DFT results

When the neutral Ga$_\text{In}$ defect in GaInSe$_3$ (space group Cc, No. 9) (30 atoms per supercell) is calculated with HSE06, the mean radial displacement of the defect's first coordination shell (positive outward) is -0.162 Å and the max. displacement of host atoms is 0.176 Å.
When AgAuPt$_2$Sc$_4$(11$\bar{2}$0) (space group R$\bar{3}$m, No. 166) (slab thickness = 7.0 Å) is calculated with PBEsol, the specific surface energy is 1.3 J m⁻².
We ran HSE06 on As$_2$CuFeO$_6$ (space group R3, No. 146) (remark: doubtful: the cells may be in different spin or electronic states, so their differences needn't come from the stated change) and found that its highest spin magnetic moment among all atomic sites is 3.911 μB.
We ran PBEsol on Ni$_5$PdPt$_4$ (space group P4/mmm, No. 123) and found that its density of states within about 0.2 eV of the Fermi energy is 1.526 states/eV per atom, its degree of spin polarisation around E$_F$ is -50.41 %, its Hill shear modulus is 101.1 GPa, its VRH-averaged elastic modulus E is 266.3 GPa, its elastic stiffness c11 is 401.1 GPa and its elastic stiffness c12 is 152.2 GPa.
We ran HSE06 on a (001) film of YAgS2 (about 12 Å thick (on the ordered crystal's own axes), with O for the outermost S) and found that its computed minimum direct band gap is 1.812 eV.
When the Rh$_\text{Al}$ defect in Cr3Si-type triniobium aluminide (1 out of 8) is calculated with r2SCAN, the substitution energy E$_{sub}$ is -0.6 eV.
We ran AM05 on AuPtSn$_4$(101) (space group P4/mmm, No. 123) (slab thickness = 11.4 Å) (remark: doubtful) and found that its density of states within about 0.2 eV of the Fermi energy is 0.458 states/eV per atom.
When Rb2Pt3S4 (space group Fmmm) is calculated with r2SCAN, the heat of formation is -0.9 eV/atom.